Simulation summary

[r2SCAN] Cs1 Ir1 S2 in R3m: minimum optical phonon frequency ω_min at the Γ point (imaginary modes negative) = 65.00 cm⁻¹, average ε∞ = 8.120, orientationally averaged refractive index in the long-wavelength limit = 2.849
[r2SCAN-L] Al1 Hf5 in Cmmm: near-Fermi-level density of states (DOS, window half-width ≈ 0.2 eV) = 1.014 states/eV per atom
[WC] Cl1 I2 Li3 in Imm2: calculated band gap Eg = 4.17 eV
[PBEsol] Ga1 N1 O1 Zn1 in Pca2₁ (remark: doubtful): static εr = 10.4